DFT (PBEsol) predicts that a sheet of Y2C2IBr has a N(E) within ~0.2 eV of E$_{F}$ of 0.304 states/eV per atom.